Simulation summary

Compound	Symmetry	Case	Theory	Depth of the dopant acceptor level from the nearest band edge [eV]
beta-Al$_2$TiO$_5$	-	Al-site Be (BeAl)	derived from HSE06, and from the study of a defect (r²SCAN, against HSE06's band edges, with one trapped carrier's self-interaction removed)	1.33
Ba1 Ge4 O9	No. 150	Ge-site Ga (GaGe)	derived from HSE06, and from the study of a defect (r²SCAN, against HSE06's band edges, with one trapped carrier's self-interaction removed)	1.63